Calculated properties

compound & space group & system & theory & remark & result \\
\hline
Hf2 N4 Nb1 Ti1 & R3m, rhombohedral & (11-20) face, 4.7 Å film & HSE06 & - & DOS within ~0.2 eV of EF 0.213 states/eV per atom \\
Ge2 Hf1 Ta2 & P4/mbm, tetragonal & (100) face, 6.9 Å film & r2SCAN+SOC & - & DOS within ~0.2 eV of EF 0.760 states/eV per atom \\
Ru1 Ta8 & I4/mmm, tetragonal & - & rev-vdW-DF2 & - & DOS within ~0.2 eV of EF 1.011 states/eV per atom \\
Cu1 Fe1 Pd2 & I4/mmm, tetragonal & - & r2SCAN & - & DOS within ~0.2 eV of EF 0.406 states/eV per atom; mean Fermi velocity ⟨vF⟩ 5.335 10⁵ m/s; spin polarization ratio near the Fermi energy -47.04 %; max. atomic spin moment ms 3.422 μB \\
Sc1 Te2 Y2 & P4/mbm, tetragonal & - & PBEsol & - & DOS within ~0.2 eV of EF 0.930 states/eV per atom; arithmetic mean of the Voigt and Reuss shear moduli 34.95 GPa; aggregate Young's modulus Y (VRH) 90.45 GPa; second-order elastic constant C11 96.66 GPa; second-order elastic constant C12 69.24 GPa; second-order elastic constant C13 51.53 GPa \\
FeCo2Pt5Ni2 & P4/mmm & (110) surface, 7.6 Å film & BEEF-vdW & - & DOS within ~0.2 eV of EF 1.270 states/eV per atom; spin polarization ratio near the Fermi energy -53.08 %; max. atomic spin moment ms 3.084 μB \\
U2Co2Al & P4/mbm & - & PBEsol+SOC & - & DOS within ~0.2 eV of EF 1.807 states/eV per atom \\
C5 Ta2 Ti4 & C2/m, monoclinic & (110) face, 4.4 Å film & AM05 & - & DOS within ~0.2 eV of EF 0.587 states/eV per atom \\
Cu3 Rh1 & I4/mmm, tetragonal & - & PBEsol & - & DOS within ~0.2 eV of EF 0.696 states/eV per atom; mean Fermi velocity ⟨vF⟩ 2.253 10⁵ m/s \\
Ta2 Ti2 Zn1 & Fmmm, orthorhombic & (010) face, 6.5 Å film & r2SCAN & - & DOS within ~0.2 eV of EF 1.434 states/eV per atom \\
Cu1 In1 Y1 & P-62m, hexagonal & (10-10) face, 19.3 Å film & PBEsol & doubtful & DOS within ~0.2 eV of EF 0.625 states/eV per atom \\
WMo4Ge10 & Fmmm & (001) surface, 11.7 Å film & HSE06 & - & DOS within ~0.2 eV of EF 0.487 states/eV per atom \\